Simulation summary

| Formula | Symmetry | Case | Theory | Remark | Result |
|---|---|---|---|---|---|
| EI fragmentation SiF3(OH) + e⁻ → [OH]⁺ + SiF3 + 2e⁻ (gas phase) | - | - | PBE0-D3(BJ)//ωB97X-D3(BJ) | not checked against measurements | thermochemical threshold energy at 0 K 18.66 eV |
| gas-phase reaction Hf(nPr)(NMe2)3 → Hf(NMe2)3 + nPr | - | - | CCSD(T)//PBE0-D3(BJ) | not checked against measurements | bond dissociation enthalpy at 298 K 315.0 kJ/mol |
| amorphous SiBCN with 8% H (modelled as Si28B24N54C8H10) | - | one CO molecule, at one cell's lowest site, centred 2.75 Å from the nearest atom of the undisturbed glass, closest contact C to Si 2.05 Å, at rest | r2SCAN+rVV10 | the glass is a bond-switching model; bonds of the glass change; for the intact gas, which may also react with the glass; counted from a lower form of the glass | harmonic wavenumber of the guest with the glass held still (highest mode) 2160 cm-1; harmonic wavenumber of the guest with the glass held still (2nd highest mode) 400 cm-1; harmonic wavenumber of the guest with the glass held still (3rd highest mode) 290 cm-1; harmonic wavenumber of the guest with the glass held still (4th highest mode) 240 cm-1; harmonic wavenumber of the guest with the glass held still (5th highest mode) 150 cm-1; harmonic wavenumber of the guest with the glass held still (6th highest mode) 60 cm-1 |
| orthorhombic TiOsSi (titanium osmium silicide) | Ima2 | r2SCAN cell and atomic positions, with b > a > c | DFT (r2SCAN) | - | ballistic conductance per area (across the (111) plane) 0.215 ×10¹⁵ S/m² |
| F_O in amorphous In-Ga-Zn-O (In:Ga:Zn = 5:1:6) | - | O site with d(O–Zn) = 2.02, 2.24 Å and d(O–In) = 2.14, 2.36 Å in the defect-free cell, ε_F at CBM, μ = ½E(F2) and ½E(O2) | HISS | a learned potential made the glass; not checked against measurements; one site in one model; the ion has left its site, so it's more like an interstitial near a neutral vacancy | formation energy (charge -1) -0.15 eV |
| polar orthorhombic (Pca21) HfO2 with Er on 12.5% of the cation sites and compensating vacancies on 3.12% of the O sites | - | stress-free, one quasi-random Hf28Er4O62 cell, single domain, axis 1 the long one and 3 along the polarization as counted from fluorite | hybrid DFT (HSE06) | not checked against measurements | piezoelectric constant d33 -0.6 pm/V; piezoelectric constant d31 0.3 pm/V; piezoelectric constant d32 -2.3 pm/V; piezoelectric constant d15 2.0 pm/V; piezoelectric constant d24 7.3 pm/V; piezoelectric constant d33,f of a clamped film (along c) -1.31 pm/V |
| gas-phase reaction Si(CH3)3(N(CH3)2) + Si(OH)(OSiH3)3 → Si(CH3)3(OSi(OSiH3)3) + HN(CH3)2 | - | second reactant: a molecular model of a lone silanol; surface modeled: silica | transition-state theory with Eckart tunneling on PBE0-D3(BJ)//ωB97X-D3(BJ) | not checked against measurements | log10 of the rate constant in cm³ molecule⁻¹ s⁻¹ (100 °C, high-pressure limit) -21.5; log10 of the rate constant in cm³ molecule⁻¹ s⁻¹ (200 °C, high-pressure limit) -20.9; log10 of the rate constant in cm³ molecule⁻¹ s⁻¹ (300 °C, high-pressure limit) -20.4; log10 of the rate constant in cm³ molecule⁻¹ s⁻¹ (400 °C, high-pressure limit) -20.0 |
| CH3F adsorbed on the clean, buckled-dimer Ge(100)-p(2×2) surface | - | adsorbed as the whole molecule, 0.78 per square nanometre | r2SCAN+rVV10 | this method missed its lab check | adsorption energy (negative if bound) -0.43 eV |
| graphite(0001) surface | - | one impact of a neutral 48 eV Ar atom, incident along the normal, on a line that passes 0.70 Å from C at the top and 0.72 Å from C at the top, slab at 0 K | r2SCAN molecular dynamics | the whole top sheet rose, which only so small a cell allows; one trajectory, not a mean | kinetic energy of the atoms that stay (at the run's end, after 387 fs) 11.63 eV; gain in potential energy (at the run's end, after 387 fs) 14.49 eV; energy carried off by the damping that stands for the surrounding solid (at the run's end, after 387 fs) 13.63 eV |
| HCl adsorbed on bare tetragonal SrTiO3(001) with SrO termination | - | coverage 0.83 per nm², reacted: split into Cl (on Sr) and H (on O), 1 Cl-H bond opened | ωB97M-V//r2SCAN+rVV10 | not checked against measurements; the real surface's reconstruction is left out; other products may be lower | reactive adsorption energy from the gas (negative if exothermic) -2.72 eV |
| gaseous SiCl | - | name: chlorosilylidyne radical | CCSD(T)//ωB97X-D3(BJ) | not checked against measurements | vertical ionization energy 7.43 eV; vertical electron affinity 1.05 eV; anion vertical detachment energy 1.39 eV |
| low-density amorphous InGaZnO4 (5.24 g/cm³) | - | In atom (bonded to 5 O; to 6 O without the defect; 3.78 Å from the defect) at an O vacancy (charge +2; the missing O was bonded to 2 In and 1 Zn; nearest metals In at 2.0 Å, In at 2.1 Å, Zn at 2.3 Å, Ga at 3.1 Å and Zn at 3.2 Å) | HSE06 on r2SCAN geometries | such values missed their lab check, which had only other elements; a learned potential made the glass; includes a lasting rearrangement of the glass | quadrupole coupling C_Q of ¹¹⁵In -153 MHz |
| W (110), bare | - | reaction Ru(cymene)(chd) → RuC16H20* + H* + H* (in which further bonds part too; Ru(cymene)(chd) = (1,3-cyclohexadiene)(p-cymene)ruthenium), 1.13 nm² surface unit cell, gas-phase pressure of 10 Pa | transition-state theory on optB88-vdW//r2SCAN+rVV10 | r2SCAN+rVV10 missed its lab check on sticking probabilities; from a constrained structure, not a true saddle; with estimated vibrations | log10 of the reaction probability per collision (250 °C) 0.0 |
| unsupported 5-cation-layer ZrO2 (101) slab cleaved from the tetragonal P42/nmc phase | - | ε_∥ = +3% (biaxial), both faces clean, (hkl) in the 3.6 × 3.6 × 5.2 Å setting | r2SCAN+rVV10 | not checked against measurements; it may have no barrier to the lower form; only metastable | mean bond length in cation layer 1 (counted from the surface, mean of both faces) 2.128 Å; mean bond length in cation layer 2 (counted from the surface, mean of both faces) 2.145 Å; mean bond length in cation layer 3 (counted from the surface, mean of both faces) 2.150 Å |
| an adlayer of AlF on Rh(111) | - | 1.01 nm² cell | RPBE//rev-vdW-DF2 | not checked against measurements | mean adsorption energy per adsorbate (negative if bound) (15.9 per nm²) -2.24 eV |
| α-cristobalite SiO2(101) with 4.9 single silanols per nm² | - | O atom (bonded to C and Nb; one of 5 alike) of intact adsorbed Nb(OEt)5, coverage 0.61 per nm² | PBEsol ΔSCF on r2SCAN+rVV10 geometries | its lab check passed, but had no case like this | core-level O 1s binding energy (from the vacuum level of the adsorbate-free surface, calibrated to one measured line) 536.36 eV; core-level O 1s binding-energy shift (relative to the substrate's own line) -1.58 eV |
| CH3CH2I adsorbate on Mo(110) | - | - | detailed balance with unit sticking on RPBE//rev-vdW-DF2 | the same calculation in rev-vdW-DF2 missed its lab check on binding energies | log10 of the desorption rate constant in s⁻¹ (200 °C) 10.7; log10 of the desorption rate constant in s⁻¹ (300 °C) 11.6; log10 of the desorption rate constant in s⁻¹ (400 °C) 12.2 |
| gas-phase dissociative electron attachment e⁻ + Mg(NH2)(OtBu) → Mg(NH2) + OtBu⁻ | - | - | PBE0-D3(BJ)//ωB97X-D3(BJ) | not checked against measurements | thermochemical threshold energy at 0 K 2.26 eV |
| orthorhombic TiSi (titanium silicide) | Pnma | N at a vacancy trap on the Si sublattice, Si vacancy creation plus N insertion beside 5 Ti, chemical potentials set by N2 gas and pure silicon | RPBE on rescaled r2SCAN geometries | not checked against measurements | solution energy (without zero-point energy) 1.07 eV; solution energy (with zero-point energy from r2SCAN) 1.08 eV |
| amorphous-phase MgSiO3 | - | reaction Mg-O + H2O → Mg-OH + H-O of one molecule with one Mg-O bond, minimum encountered when sampling such bonds | PBE0-D3(BJ) on r2SCAN+rVV10 geometries | barely checked against measurements; a learned potential made the glass; probably about 0.2 eV too low, to judge by coupled cluster on molecules; the search is unsure in glasses with a metal; the molecule may have easier ways to react; the attacked bond doesn't fully break | transition-state energy (relative to the free gas and the empty glass) -0.75 eV |
| ion-pair production in the gas phase (e + Re(O)H → ReH⁺ + O⁻ + e) | - | - | CCSD(T)//ωB97X-D3(BJ) | not checked against measurements; some of this molecule's thresholds have a large triples correction; includes a large, rough spin-orbit shift; a ground state's spin is unsure | thermochemical threshold energy at 0 K 12.32 eV |
| Σ17 (410)[001] symmetric tilt grain boundary in rutile SnO2 | - | - | DFT (r2SCAN) | from thin grains and few k-points, so it can be tenths of an eV off; the two grains' band edges are offset, which narrows the gap; a lower structure may exist; may depend on the cell's size | calculated band gap 0.99 eV |
| the gas-phase dissociative electron attachment e⁻ + HfEt(NMe2)3 → Hf(NMe2)3⁻ + C2H5 | - | - | ωB97M-V//ωB97X-D3(BJ) | not checked against measurements | thermochemical threshold energy at 0 K 3.18 eV |
| amorphous Si3N4 with 4.3 NH2 and 4.3 NH per nm² | - | B atom (in B2H6; bonded to 4 H) of reacted B2H6 (rearranged), coverage 0.86 per nm² | r2SCAN ΔSCF on r2SCAN+rVV10 geometries | not checked against measurements; one small patch, and a learned potential made the glass; the surface is metastable, as it has a lower form; other products may be lower | core-level B 1s binding-energy shift (relative to B bonded to 4 H and B in gaseous B2H6) -4.47 eV; initial-state part of the B 1s shift (relative to B bonded to 4 H and B in gaseous B2H6) -2.85 eV; final-state (screening) part of the B 1s shift (relative to B bonded to 4 H and B in gaseous B2H6) -1.62 eV |